Calculated properties

Q: What does PBEsol give for the Fe2Zr2CSi2 (100) surface (#12) (t_film = 7.9 Å)?
A: The avg. NN distance rNN is 2.076 Å, the separation of the film's two opposite outermost atomic planes is 7.122 Å and the shortest interatomic contact is 1.728 Å.

Task: estimate the optPBE-vdW result for the (11-20) surface of RbZnP (P63/mmc) (6.1 Å film) (remark: doubtful: it includes the strain energy of another functional's geometry).
Answer: surface energy σ 0.53 J m-2

Q: What does HSE06 give for BaNiSi (barium nickel silicide) (#129)?
A: The near-Fermi-level density of states (DOS, window half-width ≈ 0.2 eV) is 0.483 states/eV per atom.

Task: estimate the TM result for ZrPtSi (zirconium platinum silicide) (#186).
Answer: near-Fermi-level density of states (DOS, window half-width ≈ 0.4 eV) 0.266 states/eV per atom

Q: What does r2SCAN give for Ni(Al) in FeSi-type PdAl (substitution level 1/16)?
A: The near-Fermi-level density of states (DOS, window half-width ≈ 0.4 eV) is 0.375 states/eV per atom.

Task: estimate the r2SCAN result for Ta2W4Ga5B3 (C2).
Answer: computed energy band gap 0.00 eV

Q: What does HSEsol give for a two-dimensional structure of NiO2 (nickel oxide) (#186) (number of layers: 1)?
A: The computed energy band gap is 3.09 eV.

Task: estimate the BEEF-vdW result for Ag(Pt) in intermetallic FePt2Ni9 (#123) (substitution level 1/8).
Answer: near-Fermi-level density of states (DOS, window half-width ≈ 0.4 eV) 1.205 states/eV per atom, spin polarization near the Fermi level -57.01 %, M_tot per cell 36.78 Bohr magnetons and largest local magnetic moment (spin contribution) 2.889 Bohr magnetons

Task: estimate the LDA result for a (001)-oriented surface of Ti4SnTe8 (titanium tin telluride) (#216) (t_film = 16.9 Å) (remark: doubtful: it includes the strain energy of another functional's geometry).
Answer: surface energy σ 0.34 J m-2

Q: What does LDA give for Zr(La) in intermetallic LaPd7 (#225) (substitution level 1/4)?
A: The near-Fermi-level density of states (DOS, window half-width ≈ 0.4 eV) is 1.059 states/eV per atom.

Q: What does SCAN give for the (010) surface of AgZnGaTe3 (Cm) (10.8 Å film) (remark: doubtful: it includes the strain energy of another functional's geometry)?
A: The surface energy σ is 0.28 J m-2.

Task: estimate the PBEsol+SOC result for Vac(Ba)× in Ba2YbTaO6 (barium ytterbium tantalum oxide) (#139) (supercell of 30 atoms) (remark: 4f moments left out).
Answer: M_tot per cell 1.991 Bohr magnetons, largest local magnetic moment (spin contribution) 0.139 Bohr magnetons and maximum absolute local orbital moment 0.008 Bohr magnetons

Task: estimate the r2SCAN result for Al5As3PSb (Cm).
Answer: ΔEf -0.55 eV atom⁻¹

Task: estimate the MACE-MPA-0 (machine-learned potential) result for Sb(As)× (site 1 of 2) in Y6Sb2As3Te (#2) (36-site supercell, all Δμ = 0 relative to the elemental phases).
Answer: ΔEf 0.97 eV

Q: What does HISS+SOC give for the Sr4BiTe2Br (100) surface (#139) (t_film = 9.9 Å)?
A: The ionization potential (IP) is 3.52 eV.

Q: What does WC give for Vac(Al)× (site 2 of 2) in BaAl4O7 (barium aluminum oxide) (#15) (48-site supercell, all Δμ = 0 relative to the elemental phases) (remark: doubtful: it includes the strain energy of another functional's geometry)?
A: The ΔEf is 13.25 eV.

Q: What does PBEsol0 give for Vac(B)× in Mg3BN3 (#123) (supercell of 56 atoms)?
A: The computed highest occupied to lowest unoccupied eigenvalue gap is 0.000 eV, the M_tot per cell is 3 Bohr magnetons and the largest local magnetic moment (spin contribution) is 0.432 Bohr magnetons.

Q: What does PBEsol give for Si(P) (site 2 of 2) in Cu3P2O8 (#146) (substitution level 1/4) (remark: not the ground state)?
A: The M_tot per cell is 5 Bohr magnetons and the largest local magnetic moment (spin contribution) is 0.568 Bohr magnetons.

Q: What does r2SCAN give for the intermetallic Ta6Zn7 (10-11) surface (#166) (t_film = 8.5 Å)?
A: The vacuum work function is 4.13 eV.

Q: What does HISS give for the (001) surface of Sc5TiIn6 (Immm) (13.3 Å film)?
A: The near-Fermi-level density of states (DOS, window half-width ≈ 0.2 eV) is 0.379 states/eV per atom, the spin polarization near the Fermi level is 0.13 % and the largest local magnetic moment (spin contribution) is 1.687 Bohr magnetons.

Q: What does HSE06 give for a two-dimensional structure of WMoS2Te2 (#6) (number of layers: 1)?
A: The electron affinity (EA) is 3.57 eV.

Task: estimate the SevenNet-l3i5 (machine-learned potential) result for the (101) surface of UCuSb2 (P4/nmm) (3.9 Å film).
Answer: surface energy σ 0.78 J m-2

Task: estimate the rMS-RPBEl result for intermetallic BaSrPtZn (#160) (remark: doubtful).
Answer: ⟨vF⟩ 3.335 10⁵ m/s

Q: What does HSE03 give for the intermetallic Y2Au2Sn (101) surface (#136) (t_film = 10.7 Å) (remark: doubtful: it includes the strain energy of another functional's geometry)?
A: The surface energy σ is 1.00 J m-2.

Task: estimate the PBEsol result for Cr(Cu) in chalcostibite CuSbS2 (substitution level 1/8).
Answer: ΔE_sub 0.84 eV

Task: estimate the EAM (force field) result for intermetallic W6Ag (#148).
Answer: volume 16.3 Å3/atom

Q: What does r2SCAN give for N(S) (next to 1 Be and 3 Zn) in BeCdZn2S4 (beryllium cadmium zinc sulfide) (#160) (substitution level 1/16) (remark: doubtful: the moment doesn't fit the electron count, so bands are partly filled on this k-mesh)?
A: The M_tot per cell is 0.554 Bohr magnetons and the largest local magnetic moment (spin contribution) is 0.070 Bohr magnetons.

Q: What does r²SCAN+D3(BJ) give for Se(B) in Nb3B2 (niobium boride) (#127) (substitution level 1/12)?
A: The ΔE_sub is 1.45 eV.

Q: What does LDA give for Co2CuAgAl4 (C222)?
A: The near-Fermi-level density of states (DOS, window half-width ≈ 0.4 eV) is 0.162 states/eV per atom.

Q: What does PET-OMAD-S+D3(BJ) (machine-learned potential) give for N substituting for C (site 5 of 5) in SiC (P3m1) (1 in 20)?
A: The ΔE_sub is -1.56 eV.

Task: estimate the r²SCAN+rVV10 result for Cs2SeS2 (#36).
Answer: computed largest spacing between adjacent energy levels near the Fermi level 1.413 eV and computed highest occupied to lowest unoccupied eigenvalue gap 1.413 eV

Task: estimate the r²SCAN+SOC result for Mg3Y4Bi (R-3m).
Answer: near-Fermi-level density of states (DOS, window half-width ≈ 0.2 eV) 0.707 states/eV per atom